Simulation summary

r2SCAN meta-GGA predicts that MnNiAs (space group #62) has a formation energy of -0.4 eV/atom.

r²SCAN+U gives MgFeCr₄O₈ (space group #216) a formation energy of -2.4 eV/atom.

r2SCAN meta-GGA gives Sm₄PdO₇ (space group #2) a formation energy of -3.2 eV/atom.

r2SCAN meta-GGA gives Y₅BS₄ (space group #87) a formation energy of -2.0 eV/atom.

r²SCAN+rVV10 gives Nb₈Fe (space group #69) a formation energy of 0.0 eV/atom.

r²SCAN+rVV10 predicts that NdMo₆S₈ (space group #148) has a formation energy of -1.1 eV/atom.

r²SCANh predicts that Mg₂Sn₂AsP₃ (space group #5) has a formation energy of -0.4 eV/atom.

r2SCAN meta-GGA predicts that CsCd₄As₃ (space group #123) has a formation energy of -0.4 eV/atom.

r2SCAN meta-GGA predicts that Ba₄Ga₃Si (space group #25) has a formation energy of -0.5 eV/atom.

HSE06 hybrid DFT gives chalcopyrite magnesium silicon diphosphide (space group #122) a formation energy of -0.5 eV/atom.

r2SCAN meta-GGA gives Zr₄TaC₄ (space group #87) a formation energy of -0.9 eV/atom.

r²SCAN+rVV10 gives CdIn₃AsTe₄ (space group #1) a formation energy of -0.4 eV/atom.